Computed values

DFT-r2SCAN gives rhombohedral MgSc2Au4Al (space group R-3m) a density of states within about 0.4 eV of the Fermi level of 0.431 states/eV per atom.

HSEsol gives Si substituting for S in cubic Cu3AsS4 (space group P-43m) (1-in-16 replacement) (remark: doubtful: the average over energy may be far from the value at the Fermi level itself, and can even change the other way) a density of states within about 0.4 eV of the Fermi level of 0.190 states/eV per atom.

DFT-r2SCAN gives the (110) surface of Ti3Fe2Ga (space group P4/mmm) (4.1 Å film) a surface energy of 2.11 J/m².

DFT-PBEsol gives the monoclinic Pb2HgS3 (100) surface (space group C2/m) (film 12.0 angstroms in thickness) a calculated band gap of 1.05 eV.

DFT-PBEsol predicts that S substituting for Se (site 3 of 4) in monoclinic Pb2SnSe3 (space group P2/m) (1-in-12 replacement) has a lattice constant a of 6.066 Å, a lattice constant b of 6.021 Å, a lattice constant c of 9.586 Å, a mean distance from the doped site to its 6 nearest neighbours of 2.986 Å and a change in volume per atom of -0.272 %.

DFT-r2SCAN gives a neutral P-on-Se antisite (6-fold site) in monoclinic Zr5P2Se4 (space group C2/m) (supercell size: 33 atoms, reference: pure elements) (remark: doubtful: it includes the strain energy of another functional's geometry) a formation energy of -0.07 eV.

DFT-HSE06 gives the monoclinic CaBiO3 (010) surface (space group P21/c) (film 6.0 angstroms in thickness) an ionization potential of 6.25 eV.

DFT-HSE06 gives hexagonal Sr5CaSe6 (space group P-62m) a volume of 30.2 Å³ per atom.